Relaxed structures from a DFT study of one Ar atom in amorphous InGaZnO4

They can include metastable forms, forms that only their symmetry keeps from distorting, and reference structures, such as a clean host or a free molecule. Many lattices were held, and may come from another functional. Learned potentials proposed many of the starting structures, and made any amorphous part.

A cell of the film with one added Ar (1 Ar, 15 Ga, 15 In, 60 O and 15 Zn atoms), relaxed in r2SCAN+rVV10:
106
Lattice="10.9419 -0.1545 -0.3054 -0.1543 10.8275 0.1585 -0.3011 0.157 10.7519" pbc="T T T"
Zn 6.957 0.81 -0.085
O 7.433 9.769 0.003
In 5.315 5.455 0.096
O 1.978 9.469 0.185
O 0.34 3.259 0.532
Zn 5.625 8.627 0.587
In 10.205 1.309 0.872
O 8.772 7.316 0.956
O 2.974 1.752 1.145
O 4.186 7.065 1.149
O 1.646 5.503 1.221
Ga 2.882 10.663 1.215
O 4.634 10.228 1.273
O 6.35 1.81 1.424
Ga 4.718 2.707 1.436
Ga 8.417 9.09 1.507
O 9.206 3.142 1.661
O 9.852 10.216 1.662
Ar 0.623 7.905 1.902
O 4.88 4.512 2.15
In 0.255 4.212 2.444
O 6.75 8.916 2.4
In 3.17 5.89 2.646
Zn 7.815 2.458 2.745
Ga 9.044 6.602 2.678
In 5.885 -0.005 2.798
O 2.07 10.467 2.9
O 0.246 1.662 3.234
O 7.324 6.241 3.154
O 4.516 1.666 3.331
In 2.403 1.782 3.268
O 10.269 5.45 3.347
O 7.76 0.598 3.443
O 2.132 3.992 3.449
O 9.452 8.285 3.411
Ga 5.975 4.983 3.644
In 0.001 10.106 3.741
Ga 6.439 7.834 3.874
Zn 2.949 9.092 4.029
O 6.904 3.488 4.075
O 5.089 6.576 4.101
O 2.491 7.237 4.076
O 4.912 9.379 4.408
In 5.458 2.353 5.078
O 4.525 4.242 5.098
O 9.735 10.501 5.189
Ga 8.18 0.46 5.286
O 2.083 1.911 5.347
In -0.162 2.026 5.309
Zn 10.271 5.594 5.301
O 1.455 9.696 5.339
O 8.795 2.246 5.405
Zn 9.338 8.549 5.356
O 7.414 8.118 5.476
In 2.421 4.055 5.598
Zn 3.887 6.762 5.552
O 6.305 0.522 5.733
O 0.276 4.074 5.943
O 8.39 5.33 6.027
O 10.479 7.287 6.327
Ga 5.004 9.748 6.266
Ga 8.191 3.581 6.515
O 2.295 5.997 6.524
Ga 7.417 6.735 6.725
In 1.59 8.032 6.68
O 3.787 8.265 6.802
O 4.02 0.18 6.926
In 1.936 0.431 6.868
O 6.459 3.063 6.98
Zn 5.15 4.537 7.053
O 5.703 6.32 7.21
O 8.322 0.25 7.392
O 0.236 1.589 7.371
O 3.504 3.661 7.499
Zn 6.633 1.19 7.645
O 6.044 9.15 7.731
Zn 0.148 3.546 7.816
O 9.206 3.332 8.078
O 1.333 9.555 8.175
Zn 2.585 5.28 8.322
O 8.205 7.251 8.338
Zn 9.624 1.302 8.398
Zn 10.213 7.302 8.393
Ga 4.962 7.708 8.412
In 7.821 9.399 8.819
Zn 4.038 2.602 8.989
Ga 3.925 10.716 8.951
O 2.698 1.104 9.116
O 5.461 1.125 9.13
O 1.323 4.09 9.19
O 3.804 6.396 9.232
O 1.016 6.816 9.297
O 9.825 9.024 9.28
O 4.069 9.037 9.584
Ga 0.415 10.151 9.694
O 9.614 5.584 9.999
O 0.074 1.001 10.118
O 8.392 1.671 10.089
O 6.122 7.421 10.073
In 8.612 3.729 10.208
Ga 7.871 6.59 10.155
Zn 1.54 2.392 10.259
O 6.98 4.964 10.391
Ga 0.49 5.282 10.397
In 2.526 7.777 10.38
O 4.224 3.688 10.519

A cell of the film with one added Ar (1 Ar, 15 Ga, 15 In, 60 O and 15 Zn atoms), relaxed in r2SCAN+rVV10:
106
Lattice="10.9419 -0.1545 -0.3054 -0.1543 10.8275 0.1585 -0.3011 0.157 10.7519" pbc="T T T"
Zn 6.959 0.85 0.01
In 5.142 5.483 0.112
O 7.358 9.754 0.063
O 0.253 3.575 0.506
O 1.69 9.299 0.46
Zn 5.544 8.608 0.678
In 10.154 1.163 0.922
O 1.605 6.108 0.895
O 8.657 7.203 0.986
Ga 2.93 10.774 0.969
O 2.954 1.904 1.235
O 4.207 7.099 1.158
O 4.631 10.261 1.314
O 9.927 9.973 1.363
O 6.317 1.826 1.526
Ar 7.398 4.702 1.487
Ga 8.344 9.019 1.52
Ga 4.697 2.765 1.61
O 9.116 2.837 1.635
O 4.717 4.584 2.219
In 0.555 8.907 2.344
In 0.015 4.054 2.547
O 6.697 8.884 2.454
In 2.986 6.059 2.578
O 2.076 10.465 2.75
Ga 8.832 6.62 2.813
In 5.82 0.061 2.852
Zn 7.825 2.373 3.006
O 0.281 1.948 3.133
O 9.71 8.204 3.247
In 2.361 1.635 3.256
O 2.003 4.272 3.304
O 1.888 7.673 3.339
O 9.997 5.331 3.355
O 7.764 0.457 3.458
O 4.478 1.749 3.46
O 7.167 6.378 3.622
Ga 5.718 5.04 3.779
Ga 6.114 7.951 3.963
O 6.767 3.55 4.125
O 4.666 6.692 4.051
Zn 2.882 9.142 4.123
O 4.766 9.467 4.413
Zn 10.419 8.886 4.966
O 4.44 4.348 5.14
O 8.798 2.269 5.227
Ga 8.193 0.39 5.307
In -0.145 1.896 5.265
O 2.118 1.938 5.312
In 5.358 2.458 5.3
Zn 10.295 5.644 5.287
O 9.799 10.628 5.271
In 2.36 4.099 5.383
O 1.516 9.495 5.523
O 6.861 8.344 5.65
O 6.296 0.545 5.761
O 0.272 4.053 5.87
Zn 4.271 6.399 5.947
O 8.461 5.43 6.12
O 10.617 7.352 6.188
Ga 5.142 9.689 6.299
Ga 8.283 3.617 6.378
O 2.41 5.909 6.471
Ga 7.395 6.857 6.633
In 1.969 0.284 6.736
O 3.908 8.179 6.859
O 4.022 0.141 6.978
O 6.621 3.065 6.989
In 1.752 7.884 7.018
O 5.746 6.257 7.298
O 8.355 0.278 7.364
O 0.414 1.556 7.399
Zn 6.699 1.234 7.679
Zn 0.299 3.524 7.743
O 3.944 3.523 7.681
O 9.343 3.257 7.929
O 5.885 9.355 8.05
Zn 5.694 4.419 8.055
Zn 2.807 5.011 8.214
Zn 10.144 7.527 8.168
Zn 9.743 1.256 8.323
O 8.153 7.435 8.27
O 1.469 9.602 8.328
Ga 4.948 7.696 8.515
In 7.815 9.525 8.88
O 0.915 6.901 9.002
Ga 4.107 10.567 8.952
O 5.536 1.092 9.163
Zn 4 2.402 9.22
O 1.375 4.136 9.189
O 3.699 6.363 9.206
O 9.85 9.203 9.168
O 6.929 4.822 9.563
O 2.895 0.772 9.695
O 3.961 8.93 9.72
Ga 0.477 10.244 9.75
O 9.494 5.604 9.883
O 8.426 1.588 10.009
In 8.675 3.65 9.964
Ga 7.823 6.535 9.966
O 6.079 7.286 10.137
O 0.181 1.126 10.215
Ga 0.402 5.429 10.275
In 2.366 7.698 10.416
Zn 1.484 2.627 10.481
O 4.317 3.666 10.614

A cell of the film with one added Ar (1 Ar, 15 Ga, 15 In, 60 O and 15 Zn atoms), relaxed in r2SCAN+rVV10:
106
Lattice="10.9419 -0.1545 -0.3054 -0.1543 10.8275 0.1585 -0.3011 0.157 10.7519" pbc="T T T"
Zn 6.916 0.78 -0.102
In 5.337 5.462 0.071
O 7.391 9.743 0.081
O 1.695 9.26 0.516
O 0.348 3.509 0.579
Zn 5.601 8.605 0.652
O 1.7 6.016 0.909
O 8.774 7.286 0.931
In 10.178 1.274 0.957
O 4.311 7.053 1.126
Ga 2.881 10.757 1.067
O 2.944 1.939 1.302
O 6.122 1.703 1.386
Ga 4.636 2.796 1.358
O 4.534 10.108 1.407
O 9.988 10.077 1.435
O 9.059 3.055 1.516
Ga 8.423 9.087 1.567
O 4.794 4.538 2.089
Zn 7.606 2.334 2.538
In 0.251 4.219 2.53
O 6.757 8.895 2.464
In 0.555 8.954 2.543
In 3.092 6.065 2.567
Ga 8.988 6.579 2.658
O 2.013 10.534 2.804
In 5.782 -0.037 2.872
O 0.204 2.11 3.169
O 10.589 5.818 3.164
O 9.568 8.288 3.196
In 2.326 1.716 3.297
O 7.273 6.19 3.267
O 2.084 7.747 3.283
O 2.201 4.254 3.406
O 7.678 0.596 3.476
O 4.381 1.417 3.639
Ga 5.794 4.947 3.648
O 6.586 3.321 3.839
Ar 8.979 4.007 3.949
Ga 6.369 7.831 3.925
O 4.876 6.621 4.021
Zn 2.986 9.234 4.127
O 4.924 9.306 4.53
In 10.693 1.768 4.989
Zn 9.607 8.714 5.111
In 5.407 2.319 5.188
O 4.582 4.299 5.202
Ga 8.132 0.424 5.343
O 1.984 1.947 5.322
Zn 10.477 5.699 5.324
O 9.699 10.599 5.252
O 7.537 8.111 5.391
In 2.445 4.054 5.541
O 1.605 9.533 5.492
O 8.751 2.171 5.677
O 6.284 0.502 5.841
Zn 4.171 6.693 5.798
O 0.312 4.091 5.941
O 8.52 5.333 6.23
O 10.526 7.394 6.253
O 2.401 6.023 6.378
Ga 4.973 9.789 6.374
In 1.843 0.298 6.674
Ga 8.253 3.592 6.732
Ga 7.495 6.793 6.687
O 3.824 8.259 6.913
O 3.926 0.236 7.011
In 1.657 8.005 6.98
O 6.491 3.071 7.084
O 5.742 6.324 7.146
Zn 5.181 4.5 7.21
O 0.316 1.542 7.418
O 8.314 0.228 7.502
O 3.502 3.56 7.513
Zn 6.66 1.179 7.736
Zn 0.256 3.482 7.786
O 6.03 9.165 7.801
O 9.349 3.283 8.194
Zn 2.611 5.257 8.254
O 8.182 7.332 8.33
Zn 10.168 7.333 8.33
Zn 9.674 1.246 8.426
O 1.551 9.705 8.405
Ga 4.985 7.722 8.495
In 7.819 9.414 8.904
Zn 4.038 2.487 9.014
O 1.072 6.875 8.971
Ga 3.782 10.613 8.988
O 5.387 1.034 9.125
O 1.356 4.117 9.197
O 3.821 6.358 9.194
O 9.875 9.082 9.205
O 4.004 8.972 9.688
O 2.801 0.884 9.825
O 9.607 5.646 9.837
Ga 0.437 10.197 9.828
O 8.377 1.605 10.1
Ga 7.881 6.582 10.107
O 6.146 7.419 10.069
O 0.131 1.098 10.228
In 8.642 3.708 10.193
O 6.989 4.946 10.297
Ga 0.455 5.352 10.319
Zn 1.533 2.536 10.405
O 4.213 3.716 10.427
In 2.45 7.688 10.459

A cell of the film with one added Ar (1 Ar, 15 Ga, 15 In, 60 O and 15 Zn atoms), relaxed in r2SCAN+rVV10:
106
Lattice="10.9419 -0.1545 -0.3054 -0.1543 10.8275 0.1585 -0.3011 0.157 10.7519" pbc="T T T"
In 5.392 5.451 -0.01
O 7.331 9.751 0.201
O 1.643 9.195 0.469
O 8.53 1.935 0.646
O 0.264 3.347 0.626
Zn 5.602 8.602 0.662
O 8.792 7.32 0.818
O 1.592 5.928 1.019
In 10.438 1.164 1.069
O 4.311 6.996 1.068
Ga 2.802 10.727 1.072
Ga 4.583 2.81 1.236
O 5.905 1.556 1.302
O 2.912 1.955 1.312
O 9.994 9.981 1.374
O 9.281 4.693 1.471
Ga 8.412 9.016 1.627
O 4.323 9.882 1.555
O 4.827 4.516 2.014
Zn 7.493 2.288 2.27
In 0.336 4.473 2.467
Ga 9.023 6.287 2.462
In 0.504 8.84 2.524
O 6.715 8.827 2.481
In 3.162 6.066 2.569
O 1.824 10.592 2.736
In 5.575 10.712 2.962
O 9.496 8.164 3.115
O 0.154 2.185 3.212
O 2.138 7.771 3.216
O 7.679 0.565 3.257
In 2.311 1.753 3.294
O 7.287 6.088 3.261
O 2.248 4.246 3.398
O 10.608 5.846 3.461
Ga 5.828 4.87 3.591
O 6.549 3.178 3.671
O 4.288 1.149 3.807
Ar 9.013 3.687 3.916
Ga 6.421 7.714 3.902
O 4.878 6.559 3.992
Zn 3.006 9.313 4.013
O 4.943 9.252 4.538
Ga 8.128 0.451 5.024
In 10.715 1.763 5.043
Zn 9.555 8.608 5.026
In 5.405 2.249 5.129
O 4.607 4.219 5.125
O 1.977 1.965 5.319
O 9.639 10.531 5.275
Zn 10.397 5.654 5.371
O 7.555 8.029 5.375
O 1.658 9.551 5.442
In 2.424 4.085 5.532
O 6.435 0.443 5.826
Zn 4.188 6.761 5.758
O 8.778 1.997 5.917
O 0.301 4.051 6.048
O 8.511 5.224 6.265
O 10.539 7.396 6.27
Ga 5.015 9.765 6.342
O 2.437 6.046 6.357
In 1.955 0.297 6.623
Ga 7.517 6.735 6.687
Ga 8.238 3.511 6.869
In 1.667 8.017 6.921
O 3.846 8.284 6.924
O 4.032 0.276 7.004
O 6.434 3.043 7.002
Zn 5.17 4.512 7.103
O 5.74 6.33 7.098
O 0.381 1.5 7.429
O 3.474 3.597 7.468
Zn 6.544 1.157 7.669
O 6.084 9.207 7.788
Zn 0.211 3.477 7.874
Zn 2.625 5.276 8.246
Zn 9.781 1.13 8.276
O 8.159 7.371 8.302
Zn 10.168 7.37 8.269
O 9.31 3.174 8.359
O 1.654 9.718 8.365
Ga 5.015 7.748 8.471
O 8.042 0.63 8.687
Zn 4.07 2.533 8.936
O 9.888 9.228 8.905
O 1.137 6.918 9.001
In 7.784 9.384 9.043
Ga 3.779 10.642 9.006
O 5.335 1.093 9.172
O 1.36 4.139 9.237
O 3.848 6.384 9.158
O 9.689 5.726 9.571
O 4.063 9.004 9.693
Ga 0.482 10.188 9.762
O 2.735 0.841 9.859
Ga 7.908 6.556 10.047
O 6.168 7.43 10.041
O 6.999 4.907 10.054
O 0.092 1.063 10.205
O 4.132 3.768 10.345
Ga 0.489 5.458 10.251
Zn 1.503 2.528 10.398
In 8.803 3.849 10.365
In 2.504 7.716 10.447
Zn 6.777 0.975 10.543

A cell of the film (15 Ga, 15 In, 60 O and 15 Zn atoms), relaxed in r2SCAN+rVV10:
105
Lattice="10.9419 -0.1545 -0.3054 -0.1543 10.8275 0.1585 -0.3011 0.157 10.7519" pbc="T T T"
Zn 6.98 0.834 -0.113
O 7.437 9.793 -0.014
In 5.336 5.439 0.101
O 1.814 9.331 0.388
O 0.41 3.41 0.601
Zn 5.593 8.599 0.606
In 10.205 1.3 0.864
O 8.874 7.344 0.918
O 1.734 5.972 1.003
O 2.958 1.711 1.157
O 4.32 7.055 1.19
Ga 2.825 10.605 1.236
O 4.579 10.177 1.316
O 6.331 1.772 1.408
Ga 4.707 2.682 1.439
Ga 8.438 9.106 1.44
O 9.143 3.096 1.587
O 9.879 10.211 1.709
O 4.879 4.493 2.151
O 6.809 8.931 2.405
In 0.141 4.062 2.576
In 3.151 5.899 2.589
Ga 9.09 6.598 2.627
Zn 7.773 2.443 2.72
In 5.869 -0.026 2.794
O 2.033 10.48 2.958
O 7.349 6.254 3.082
O 0.237 1.858 3.185
O 4.512 1.667 3.322
In 2.401 1.802 3.254
O 10.261 5.418 3.341
O 2.134 4.053 3.367
O 9.61 8.193 3.436
O 7.727 0.607 3.451
Ga 5.99 5.001 3.616
In 0.073 9.937 3.741
Ga 6.478 7.828 3.862
O 2.487 7.254 3.983
O 6.918 3.508 4.062
Zn 2.951 9.096 4.09
O 5.152 6.574 4.176
O 4.908 9.376 4.424
In 5.477 2.358 5.059
O 4.508 4.217 5.081
O 9.754 10.507 5.124
Ga 8.174 0.45 5.278
O 2.063 1.902 5.324
In -0.167 1.978 5.31
Zn 10.29 5.616 5.303
O 8.796 2.235 5.394
Zn 9.364 8.548 5.369
O 1.473 9.633 5.423
Zn 3.821 6.799 5.499
O 7.443 8.13 5.468
In 2.418 4.054 5.563
O 6.29 0.521 5.737
O 0.273 4.062 5.903
O 8.389 5.339 6.004
O 10.475 7.288 6.339
Ga 4.98 9.748 6.281
Ga 8.192 3.588 6.484
O 2.297 5.984 6.487
Ga 7.4 6.731 6.712
O 3.767 8.248 6.825
In 1.93 0.417 6.877
In 1.579 8.003 6.896
O 4.002 0.174 6.956
O 6.462 3.074 6.965
Zn 5.125 4.547 7.023
O 5.707 6.313 7.252
O 8.326 0.244 7.362
O 0.249 1.597 7.38
O 3.493 3.641 7.493
Zn 6.628 1.198 7.628
Zn 0.163 3.569 7.79
O 5.992 9.162 7.761
O 9.217 3.332 8.046
Zn 2.59 5.278 8.306
O 8.187 7.271 8.318
O 1.324 9.618 8.265
Zn 9.644 1.289 8.375
Zn 10.177 7.293 8.414
Ga 4.924 7.696 8.444
In 7.793 9.4 8.795
Zn 4.038 2.582 8.983
Ga 3.921 10.682 8.981
O 5.466 1.105 9.119
O 1.045 6.842 9.102
O 2.714 1.075 9.202
O 1.314 4.096 9.195
O 3.794 6.369 9.272
O 9.791 9.044 9.287
O 3.985 9 9.632
Ga 0.398 10.127 9.798
O 9.622 5.61 9.919
O 8.425 1.674 10.049
Ga 7.876 6.615 10.141
O 6.141 7.444 10.072
O 0.099 1.028 10.168
In 8.625 3.744 10.154
Zn 1.567 2.423 10.277
O 7.005 4.98 10.399
Ga 0.494 5.32 10.394
O 4.218 3.666 10.525
In 2.454 7.677 10.513

A cell of the film with one added Ar (1 Ar, 15 Ga, 15 In, 60 O and 15 Zn atoms), relaxed in r2SCAN+rVV10:
106
Lattice="10.7623 0.0658 0.0979 0.0632 10.8061 0.1781 0.0955 0.1814 10.9394" pbc="T T T"
In 1.467 4.677 0.13
In 10.018 1.885 0.273
Ga 6.171 9.466 0.303
O 7.649 8.419 0.407
O 2.863 10.639 0.372
O 3.572 2.432 0.495
O 8.609 0.397 0.777
O 6.382 2.41 0.89
In 3.754 6.707 0.94
O 0.079 6.184 0.972
O 0.074 8.889 0.994
Ga 4.115 0.786 1.121
Ga 9.381 5.025 1.324
O 10.63 3.574 1.41
Zn 7.344 6.854 1.355
O 5.749 5.747 1.574
O 5.659 10.621 1.632
O 2.799 4.867 1.729
O 0.197 0.862 1.936
In 1.658 10.022 1.981
O 2.601 8.077 2.176
Zn 3.375 3.038 2.48
O 8.15 3.93 2.496
Ga 6.847 2.632 2.638
O 8.793 6.414 2.612
O 3.174 0.993 2.718
Zn 10.524 7.545 2.69
In 9.194 10.731 2.964
Ar 5.359 7.946 3.099
Zn 5.309 5.199 3.346
O 7.662 9.351 3.323
In 0.063 2.532 3.354
O 5.215 3.176 3.415
Zn 1.968 5.194 3.516
Zn 6.196 10.563 3.547
O 7.43 1.241 3.677
O 1.925 3.268 3.933
Ga 8.446 5.175 3.974
O 0.908 6.669 4.123
Zn 2.578 7.919 4.106
O 10.086 9.015 4.098
O 3.71 5.768 4.174
O 1.745 9.909 4.241
Ga 3.149 0.2 4.376
O 10.019 0.974 4.546
O 9.928 4.224 4.527
O 4.766 10.086 4.652
O 6.772 5.047 4.806
Ga 8.236 8.653 4.928
Zn 5.656 3.439 5.34
O 8.866 6.833 5.309
Ga 0.143 10.087 5.361
Zn 8.17 1.139 5.578
O 6.559 8.078 5.692
Zn 2.395 2.869 5.818
Ga 10.682 6.859 5.773
O 3.466 7.982 5.817
O 3.16 1.113 5.912
Zn 3.907 5.931 6.002
Ga 5.043 9.045 6.203
O 8.757 9.951 6.238
Zn 9.878 3.994 6.425
O 4.112 3.564 6.548
O 6.595 2.276 6.556
In 7.157 6.292 6.566
O 0.543 8.278 6.6
O 9.028 2.3 6.929
O 0.899 3.11 7.032
O 6.05 10.435 6.992
O 0.625 10.727 7.057
In 4.823 1.303 7.194
O 10.614 5.695 7.186
O 5.273 6.04 7.397
O 2.587 5.749 7.529
O 8.168 4.818 7.682
In 2.453 7.812 7.697
In 10.54 1.534 8.106
Ga 7.631 3.049 8.057
Ga 1.206 4.611 8.102
O 4.309 8.764 8.123
In 7.673 9.776 8.108
Ga 10.835 9.353 8.305
O 7.542 7.606 8.404
In 4.331 4.43 8.48
O 3.724 0.982 8.86
O 6.075 3.324 9.111
In 9.232 6.085 9.057
In 5.559 7.39 9.098
O 9.487 10.416 9.084
O 1.678 9.084 9.219
O 2.524 3.766 9.361
O 10.23 7.864 9.471
O 8.729 2.437 9.57
Zn 3.509 9.906 9.63
O 10.821 4.788 9.666
O 0.845 1.533 9.793
O 6.628 10.696 9.761
Ga 2.646 1.936 9.981
O 4.868 5.7 10.117
O 2.349 6.771 10.357
Zn 7.274 1.427 10.496
Ga 0.839 7.795 10.677
O 4.868 8.498 10.803
O 8.207 5.521 10.891
Zn 9.312 9.671 10.946
In 6.329 4.444 10.957

A cell of the film with one added Ar (1 Ar, 15 Ga, 15 In, 60 O and 15 Zn atoms), relaxed in r2SCAN+rVV10:
106
Lattice="10.7623 0.0658 0.0979 0.0632 10.8061 0.1781 0.0955 0.1814 10.9394" pbc="T T T"
In 1.668 4.809 0.147
In 9.994 2.047 0.255
O 3.344 2.39 0.35
O 7.634 8.515 0.289
In 6.414 4.733 0.585
O 2.833 10.389 0.569
O 8.545 0.527 0.695
O 6.291 2.694 0.858
Ga 3.975 0.804 1.002
O 0.163 6.196 0.989
O 10.665 8.998 1.063
O 5.705 10.852 1.247
Ga 9.445 5.13 1.425
O 10.619 3.63 1.485
In 3.736 6.864 1.574
O 2.903 4.878 1.813
O 0.143 0.901 1.879
Zn 7.407 7.543 1.912
O 5.833 6.258 1.988
In 1.449 10.012 2.024
O 2.277 8.104 2.43
Zn 3.449 3.15 2.514
O 7.975 4.076 2.513
Ga 6.775 2.65 2.627
O 3.465 1.193 2.74
O 8.881 6.461 2.707
Zn 10.769 7.469 2.75
In 9.113 10.714 2.833
O 7.557 9.143 3.125
Zn 6.114 10.453 3.123
In 0.177 2.485 3.31
O 7.317 1.113 3.472
O 5.25 3.399 3.461
Zn 5.451 5.458 3.723
O 10.02 9.038 3.928
O 2.018 3.131 4.05
Ga 8.465 5.178 4.053
O 3.767 6.241 4.146
O 4.646 9.768 4.081
Ga 3.228 0.195 4.239
Zn 2.095 5.074 4.18
O 1.667 10.094 4.234
O 0.922 6.624 4.279
Zn 2.466 8.056 4.34
O 9.973 4.163 4.435
O 9.944 0.94 4.461
Ga 8.245 8.516 4.781
O 6.855 4.935 5.01
O 6.497 7.849 5.346
Zn 8.185 1.095 5.434
Zn 5.717 3.272 5.362
O 8.837 6.748 5.359
Ga 10.773 10.087 5.416
Ga 5.121 9.001 5.704
O 3.342 0.789 5.944
Ga 10.646 6.699 5.883
Zn 2.627 2.747 5.979
O 3.377 8.39 6.05
O 8.633 9.902 6.046
Zn 3.689 6.291 6.118
Zn 10.223 3.668 6.233
O 2.297 4.942 6.289
O 6.779 2.047 6.392
O 0.167 8.31 6.448
O 4.385 3.169 6.747
In 7.077 6.283 6.668
O 5.903 10.245 6.789
O 9.152 2.227 6.87
O 0.722 10.632 7.013
O 0.999 2.762 7.119
O 10.494 5.42 7.198
O 5.076 6.054 7.422
In 5.152 1.196 7.544
In 2.733 10.073 7.566
Ga 7.749 2.927 7.949
Ga 1.35 4.439 7.9
O 7.847 4.791 7.941
In 7.582 9.684 7.934
In 10.483 1.336 8.192
Ar 2.205 6.893 8.195
O 7.323 7.637 8.332
Ga 10.753 9.061 8.266
In 4.761 4.245 8.536
O 4.208 8.985 8.607
O 3.419 0.893 8.655
O 6.111 2.675 8.929
O 9.427 10.257 8.901
O 2.76 3.943 9.15
In 9.34 5.778 9.082
In 5.362 7.381 9.164
O 1.434 9.31 9.303
O 10.238 7.628 9.428
O 8.816 2.377 9.487
O 0.364 4.665 9.544
O 6.59 10.777 9.501
Ga 2.575 2.097 9.726
O 0.829 1.569 9.829
O 5.144 5.549 10.144
Zn 3.223 9.154 10.273
Zn 7.114 1.608 10.453
Ga 0.734 7.834 10.716
O 2.49 7.129 10.795
Zn 9.249 9.82 10.846
O 8.41 5.428 10.916
Ga 6.222 9.695 10.974
O 4.952 8.352 11.111

A cell of the film with one added Ar (1 Ar, 15 Ga, 15 In, 60 O and 15 Zn atoms), relaxed in r2SCAN+rVV10:
106
Lattice="10.7623 0.0658 0.0979 0.0632 10.8061 0.1781 0.0955 0.1814 10.9394" pbc="T T T"
In 1.725 4.642 0.098
In 6.742 4.165 0.273
In 9.799 1.986 0.402
O 3.035 10.773 0.359
O 8.618 0.183 0.531
O 3.253 2.539 0.602
O 6.01 2.216 1.019
O 0.458 6.323 1
O 0.214 8.952 0.988
Ga 4.334 1.044 1.118
Ga 9.655 5.407 1.107
In 3.862 6.872 1.119
O 10.672 3.805 1.271
O 5.63 10.47 1.526
O 2.947 4.995 1.768
Zn 7.432 7.404 1.891
O 5.712 6.613 2.027
In 1.799 10.183 1.988
O 0.253 0.871 2.067
O 2.671 8.211 2.254
O 8.8 2.108 2.433
O 7.408 4.285 2.352
Zn 3.384 3.079 2.574
O 9.025 6.416 2.587
O 3.367 0.971 2.728
Ga 6.883 2.46 2.721
Zn 10.789 7.685 2.711
In 9.034 10.744 2.779
In 10.753 2.882 3.158
O 7.675 9 3.151
Zn 5.415 5.266 3.325
Zn 6.012 9.983 3.338
O 5.183 3.229 3.453
Zn 2.098 5.342 3.512
O 6.993 0.814 3.68
Ga 8.322 5.187 3.846
O 1.854 3.373 3.898
O 0.895 6.683 4.134
Zn 3.153 7.983 4.123
O 10.053 9.237 4.086
O 3.81 5.996 4.216
O 1.88 9.964 4.247
Ga 3.345 0.179 4.376
O 9.681 4.136 4.535
O 4.605 9.583 4.51
O 6.759 5.051 4.88
Ga 8.23 8.599 4.918
Ar 10.014 1.283 5.1
Zn 5.607 3.429 5.333
O 8.83 6.82 5.274
Ga 0.521 9.545 5.389
Zn 7.194 0.678 5.575
Ga 10.637 6.621 5.733
O 6.508 8.043 5.661
O 3.519 1.258 5.77
Zn 2.476 2.877 5.75
Zn 3.835 5.806 6.083
O 3.362 7.962 6.085
O 8.53 9.981 6.162
Ga 5.002 8.935 6.316
O 6.67 2.311 6.485
Zn 9.703 3.8 6.457
O 4.105 3.738 6.55
In 7.08 6.265 6.576
O 0.365 8.089 6.579
O 0.936 2.976 6.95
O 5.943 10.504 6.907
O 0.776 10.525 6.973
O 10.496 5.475 7.14
In 4.872 1.435 7.431
O 9.082 2.293 7.509
O 2.481 5.671 7.525
O 5.213 6.07 7.593
O 7.961 4.818 7.831
In 10.805 1.338 8.082
Ga 1.191 4.465 8.076
In 2.779 7.601 8.096
In 7.673 9.754 8.082
Ga 7.536 3.032 8.21
O 4.594 8.704 8.247
Ga 0.166 9.127 8.182
O 7.664 7.604 8.324
In 4.41 4.394 8.638
O 3.346 0.933 8.681
O 5.793 2.81 8.933
In 9.302 6.084 8.969
O 9.574 10.331 8.95
O 1.783 9.08 9.237
O 2.553 3.681 9.312
In 5.839 7.247 9.331
O 10.362 7.831 9.543
O 0.193 4.846 9.587
Zn 3.662 9.934 9.639
O 6.564 10.711 9.642
O 0.675 1.616 9.919
Ga 2.535 1.836 10.08
O 8.204 2.936 10.151
O 5.305 5.457 10.334
O 2.626 6.792 10.292
Zn 7.133 1.342 10.601
Ga 1.061 7.856 10.688
O 8.392 5.735 10.845
O 4.862 8.494 10.756
Zn 9.416 9.497 10.81
O 7.746 8.501 11.14
Ga 6.298 9.595 11.121
